First-principles data

rev-vdW-DF2 run on Ta(CH₃)₂NCl₂* on the N-terminated ε-TaN(101̄1) surface (remark: some starts fell apart, so it may be short-lived) finished: shortest bond from adsorbate Ta to surface N = 2.11 Å, shortest bond from adsorbate Ta to surface Ta = 2.95 Å, shortest bond from adsorbate Cl to surface Ta = 2.45 Å, shortest bond from adsorbate N to surface Ta = 2.02 Å, Ta-C bond length within the adsorbate = 2.21 Å, longest Ta-Cl bond length within the adsorbate = 2.68 Å